Simulation summary

compound & case & method & remark & k$_L$ (300 K, defect conc. 1e17 cm⁻³) [W/(m K)] & κ$_L$ at 300 K with 1 × 10¹⁸ defects/cm³ [W/(m K)] & phonon contribution to the thermal conductivity at 300 K with 1 × 10¹⁹ defects per cm³ [W/(m K)] & lattice thermal conductivity at 300 K for a defect concentration of 1 × 10²⁰ cm⁻³ [W/(m K)] & k$_L$ (300 K, defect conc. 1e21 cm⁻³) [W/(m K)] \\
\hline
4H-silicon carbide & substitutional As on the Si site, 4H, Si(k) site, q = +1, free-carrier scattering neglected, directionally averaged & PBEsol (partly with r2SCAN force constants) + T-matrix and Boltzmann transport & the same calculation in r2SCAN missed its lab check on dopants that give free carriers; the defect's scattering is probably a little low & 425 & 417 & 364 & 220 & 93.3 \\